First-principles data

Ir2LiSn [Fm-3m] | DFT-PBEsol | DOS near EF (about ±0.2 eV): 0.268 states/eV per atom | mean magnitude of the group velocity on the Fermi surface: 9.336 10⁵ m/s
HfTa [P4/mmm] | SCAN | DOS near EF (about ±0.2 eV): 1.249 states/eV per atom